Q: What does RPBE//r2SCAN+rVV10 give for the reaction GeH4(g) → GeH3* + H* (dissociative adsorption; GeH3 goes to the B atom and H to the Ge atom) at the two atoms of one dimer (bare Ge and bare B) on clean Ge(001)-(2×1) surface (2.56 nm² cell) (remark: not checked against measurements; one fragment hasn't reached its own site; other bonds change too)?
A: The reaction energy ΔE, separated reactants → product is -0.63 eV.

Q: What does HSE06-D3(BJ)//r2SCAN+rVV10 give for the reaction O-H* + O-Pd(acac)* → (O)2Pd* + Hacac (later ligand exchange; following O-H* + Pd(acac)2 → O-Pd(acac)* + Hacac; the grafted Pd is bonded to one O and one OH of the surface) on a-SiO2 slab with a surface OH concentration of 4.1 per nm² (1.45 nm² cell) (remark: not checked against measurements; one patch of a glass that a learned potential made; the initial surface has a lower form)?
A: The energy of reaction to the separated products at the best site found is 2.73 eV.

Task: estimate the optB88-vdW//rev-vdW-DF2 result for HCHO* → HCO* + H* on η2-CuAl(001) (Al/Cu-terminated, axis convention b < c < a) (remark: not checked against measurements).
Answer: reaction energy with each species adsorbed separately 0.66 eV

Q: What does rev-vdW-DF2 give for the reaction AlCl* + H* → Al* + HCl* on Al/Cu-terminated θ-CuAl2(101) (remark: this method puts whole depositions too far uphill)?
A: The reaction energy with each species adsorbed separately is 1.52 eV.